First-principles data

HSE06 on r²SCAN geometries run on InGaZnO4 in a low-density amorphous state at 4.75 g/cm³, In atom (bonded to 5 O at 2.10 to 2.15 Å), defect-free, melt-quenched sample 2 (remark: such values missed their lab check, which had only other elements; a learned potential made the glass) finished: nuclear quadrupole interaction constant C_Q(¹¹⁵In) = 170 MHz
LAK on r²SCAN geometries run on amorphous ternary oxide containing indium and gallium in a mole ratio of 1 to 2, In atom (bonded to 4 O and 1 H; to 6 O without the defect; 2.00 Å from the defect) at an O vacancy holding two H (charge 0; as two H on metals; the missing O was bonded to 1 In and 2 Ga; nearest metals Ga at 1.9 Å, In at 2.4 Å, In at 3.1 Å, Ga at 3.3 Å and Ga at 3.4 Å) (remark: such values missed their lab check, which had only other elements; a learned potential made the glass; includes a lasting rearrangement of the glass) finished: nuclear quadrupole interaction constant C_Q(¹¹⁵In) = -313 MHz
DFT-r2SCAN run on amorphous 10:1:1 indium-gallium-zinc oxide, In atom (bonded to 6 O; 3.73 Å from the defect) at an O vacancy holding one H (charge +1; as H on metal; the missing O was bonded to 4 In; nearest metals In at 2.1 Å, In at 2.2 Å, In at 2.3 Å, In at 2.6 Å and In at 3.5 Å) (remark: such values missed their lab check, which had only other elements; a learned potential made the glass) finished: nuclear quadrupole interaction constant C_Q(¹¹⁵In) = 154 MHz, asymmetry parameter of the nuclear quadrupole interaction = 0.07
LAK on r²SCAN geometries run on amorphous 1:3:2 indium-gallium-zinc oxide, In atom (bonded to 5 O; 3.19 Å from the defect) at interstitial H (charge -1; as a hydroxyl; nearest metals Ga at 2.4 Å, Zn at 2.7 Å, Ga at 2.9 Å, In at 3.1 Å and In at 3.2 Å) (remark: such values missed their lab check, which had only other elements; a learned potential made the glass; metals trap two of the electrons, and in HSE06 such forms are almost never as stable as charge +1; includes a lasting rearrangement of the glass) finished: nuclear quadrupole interaction constant C_Q(¹¹⁵In) = -115 MHz
LAK on r²SCAN geometries run on amorphous ternary oxide containing indium and zinc in a mole ratio of 1 to 1, In atom (bonded to 6 O; 3.64 Å from the defect) at an O vacancy holding one H (charge +1; as H on metal; the missing O was bonded to 1 In and 3 Zn; nearest metals Zn at 1.9 Å, Zn at 2.0 Å, Zn at 2.1 Å, Zn at 2.7 Å and In at 3.0 Å) (remark: such values missed their lab check, which had only other elements; a learned potential made the glass; includes a lasting rearrangement of the glass) finished: nuclear quadrupole interaction constant C_Q(¹¹⁵In) = -126 MHz
LAK on r²SCAN geometries run on amorphous 2:1:2 indium-gallium-zinc oxide, In atom (bonded to 5 O; 2.65 Å from the defect) at interstitial H (charge +1; as a hydroxyl; nearest metals In at 2.5 Å, In at 2.7 Å, In at 2.8 Å, Zn at 2.8 Å and In at 2.9 Å) (remark: such values missed their lab check, which had only other elements; a learned potential made the glass; includes a lasting rearrangement of the glass) finished: nuclear quadrupole interaction constant C_Q(¹¹⁵In) = -235 MHz
DFT-r2SCAN run on amorphous 2:3:1 indium-gallium-zinc oxide, In atom (bonded to 6 O; to 5 O without the defect; 3.54 Å from the defect) at an O vacancy holding one H (charge +1; as H on metal; the missing O was bonded to 2 In, 1 Ga and 1 Zn; nearest metals Ga at 1.8 Å, In at 2.1 Å, Zn at 2.5 Å, In at 2.5 Å and In at 3.6 Å) (remark: such values missed their lab check, which had only other elements; a learned potential made the glass) finished: nuclear quadrupole interaction constant C_Q(¹¹⁵In) = 365 MHz, asymmetry parameter of the nuclear quadrupole interaction = 0.29
HSE06 on r²SCAN geometries run on amorphous 4:2:3 indium-gallium-zinc oxide, In atom (bonded to 4 O; to 5 O without the defect; 3.24 Å from the defect) at an O vacancy holding two H (charge +2; as one H on metal and a hydroxyl; the missing O was bonded to 1 In, 1 Ga and 2 Zn; nearest metals Ga at 1.8 Å, Zn at 2.1 Å, In at 2.5 Å, Zn at 2.9 Å and Zn at 3.5 Å) (remark: such values missed their lab check, which had only other elements; a learned potential made the glass) finished: nuclear quadrupole interaction constant C_Q(¹¹⁵In) = 270 MHz
HSE06 on r²SCAN geometries run on amorphous In2O3 (a-In2O3), In atom (bonded to 5 O; 3.95 Å from the defect) at an O vacancy holding two H (charge +2; as one H on metal and a hydroxyl; the missing O was bonded to 4 In; nearest metals In at 1.9 Å, In at 2.2 Å, In at 2.3 Å, In at 2.5 Å and In at 3.7 Å) (remark: such values missed their lab check, which had only other elements; a learned potential made the glass; the sign means little, as η is near 1) finished: nuclear quadrupole interaction constant C_Q(¹¹⁵In) = 125 MHz
LAK on r²SCAN geometries run on amorphous ternary oxide containing indium and gallium in a mole ratio of 3 to 1, In atom (bonded to 5 O and 1 H; to 6 O without the defect; 2.05 Å from the defect) at an O vacancy holding one H (charge -1; as H on metal; the missing O was bonded to 3 In and 1 Ga; nearest metals In at 2.1 Å, Ga at 2.2 Å, In at 2.5 Å, In at 2.7 Å and In at 3.7 Å) (remark: such values missed their lab check, which had only other elements; a learned potential made the glass; it may ionize in a larger cell; metals trap two of the electrons, and in HSE06 such forms are almost never as stable as charge +1) finished: nuclear quadrupole interaction constant C_Q(¹¹⁵In) = 213 MHz
HSE06 on r²SCAN geometries run on amorphous In-Ga oxide (In:Ga = 2:1), In atom (bonded to 5 O; 2.88 Å from the defect) at interstitial H (charge +1; as a hydroxyl; nearest metals In at 2.6 Å, In at 2.6 Å, In at 2.9 Å, In at 3.2 Å and Ga at 3.4 Å) (remark: such values missed their lab check, which had only other elements; a learned potential made the glass) finished: nuclear quadrupole interaction constant C_Q(¹¹⁵In) = -435 MHz
HSE06 on r²SCAN geometries run on amorphous 1:2:1 indium-gallium-zinc oxide, In atom (bonded to 6 O; 3.93 Å from the defect) at interstitial H (charge -1; as H on metal; nearest metals Ga at 1.6 Å, Ga at 2.4 Å, Ga at 2.7 Å, Ga at 2.8 Å and Zn at 3.4 Å) (remark: such values missed their lab check, which had only other elements; a learned potential made the glass; usually not the lowest form at this charge) finished: nuclear quadrupole interaction constant C_Q(¹¹⁵In) = 142 MHz